Computed values

## Ti6MnSn2 in P-62m
r²SCAN results
electrons per atom (filled shells, Sn 5p): 3.2
band centre from the Fermi level (filled shells, Sn 5p): -3.06 eV

## LaCu$_2$SbAs in No. 129
r²SCAN results
electrons per atom (filled shells, La 5d): 2.1
band centre from the Fermi level (filled shells, La 5d): -3.47 eV
electrons per atom (filled shells, La 4f): 0.2
band centre from the Fermi level (filled shells, La 4f): -1.83 eV
electrons per atom (filled shells, Cu 3d): 9.7
band centre from the Fermi level (filled shells, Cu 3d): -3.61 eV